With DFT-r2SCAN, we obtain for silicon replacing nitrogen in Zr2N2Se [#194] (1-in-16 replacement) (remark: doubtful: the moment doesn't fit the electron count, so bands are partly filled on this k-mesh) a cell spin magnetic moment of 0.778 μB and a largest atomic spin magnetic moment of 0.159 μB. Calculations on MnIr3 [#187] with mTASK yield an average DOS within approximately ±0.4 eV of the Fermi level of 0.885 states/eV per atom.